PET-OMat-S (machine-learned potential) predicts that TiSi3C4 in P3m1 has a lowest optical phonon at the zone centre (negative if imaginary) of 114.5 cm⁻¹.

PBEsol+D3(BJ) gives BaKAs in F-43m a formation energy of -0.77 eV/atom.

M06-SX gives AgPdPtSi in P4mm a calculated band gap of 0.00 eV.

Hartree-Fock gives CdZn2In2O6 in R3m (remark: without LO-TO splitting) a highest zone-center phonon frequency of 695 cm-1.

DFT-LDA predicts that SrZn2F6 in C2/m (+2.4% biaxial strain in the (001) plane) has a calculated band gap of 4.18 eV.

DFT (r2SCAN) predicts that Zn₄NiCuPd₆ in I4/mmm (remark: doubtful: a missing or small moment may come from starting with too little spin, or none) has a volume of 13.6 Å³/atom.

DFT (r2SCAN) gives KHfF5 in Immm (remark: doubtful: two programs disagree under PBEsol) a formation energy of -3.79 eV/atom.

SevenNet-l3i5 (machine-learned potential) gives AlIn₃Sb₂As₂ in C2 (under 2 GPa pressure) (remark: without LO-TO splitting) a highest zone-center phonon frequency of 348 cm-1.

DFT (r2SCAN) gives VMo5Ni2 in P-4m2 a density of states within about 0.4 eV of the Fermi level of 1.155 states/eV per atom, a shear modulus (Hill average) of 110.2 GPa, a Young's modulus (Hill average) of 288.9 GPa, a highest zone-centre vibration of the computed cell of 304.2 cm⁻¹, an energy of mixing from V3Ni and Mo3Ni in the Pm-3n structure of 3.126 meV/atom and a Poisson's ratio (Hill average) of 0.311.

AM05 gives TiZrBe₄ in Immm ((001) biaxial strain, ε = +1%) a density of states within about 0.2 eV of the Fermi level of 0.581 states/eV per atom.

DFT (PBEsol) gives CsK2YNb2O8 in P-3m1 a static dielectric constant of 11.5.

DFT (PBEsol) gives MoTiN in P4/nmm a density of states within about 0.2 eV of the Fermi level of 0.617 states/eV per atom, a shear modulus (Hill average) of 127.5 GPa, a Young's modulus (Hill average) of 329.4 GPa, an elastic constant C11 of 439.5 GPa, an elastic constant C12 of 119.7 GPa and an elastic constant C13 of 199.6 GPa.

hybrid DFT (HSE06) gives Ge3SeTe2 in P3m1 (+1.2% biaxial strain in the (0001) plane) a calculated smallest direct gap of 0.968 eV, an energy relative to the unstrained cell of 2.218 meV/atom and a mean in-plane stress, positive in tension of 1.137 GPa.

DFT (PBEsol) gives Al2PAs in P3m1 (remark: without LO-TO splitting) a highest zone-center phonon frequency of 414 cm-1.

DFT-LDA gives Cr₂V in Fd-3m a calculated band gap of 0.00 eV.

DFT (r2SCAN) gives Ga₃V₂Nb in C2/m a formation energy of -0.27 eV/atom.

PET-MAD-S 1.6 (machine-learned potential) predicts that Hf3Ti2In in Cmmm (at 1.5 GPa) has a volume of 20.0 Å³/atom.

DFT (PBEsol) gives Al₃PtLa in I4mm (remark: without LO-TO splitting) a highest zone-center phonon frequency of 340 cm-1.

DFT (r2SCAN) gives NaZnSeH in R-3m (+0.75% biaxial strain in the (11-20) plane) a static dielectric constant of 9.8.

DFT (PBEsol) gives Ni₂RhTi in I4/mmm (at the lattice parameters of TiRhCu₂) a lowest optical phonon at the zone centre (negative if imaginary) of 142.9 cm⁻¹.

DFT (r2SCAN) gives BaY₂O₄ (barium yttrium oxide) in Cmcm a mean electron effective mass of 0.61 m_e.

SevenNet-0 (machine-learned potential) predicts that Sn₂SiGeO₈ in I-4m2 has an elastic constant C44 of 67.22 GPa, a Poisson's ratio (Hill average) of 0.315, a longitudinal speed of sound in a polycrystal of 7.159 km/s, a transverse speed of sound in a polycrystal of 3.723 km/s and an elastic Debye temperature of 549.4 K.

DFT (r2SCAN) gives KBr2 in R-3m (remark: without LO-TO splitting) a highest zone-center phonon frequency of 225 cm-1.

DD-RSH-CAM gives Sr6Bi3IBr2 in C2/m a calculated band gap of 1.62 eV.